Crystal  Symmetry  Case  Method  Relative enthalpy ΔH vs. the Pnma polymorph [meV per atom]
PdSi (palladium monosilicide)  #221  P = 1.5 GPa  PET-OMat-S (machine-learned potential)  236.6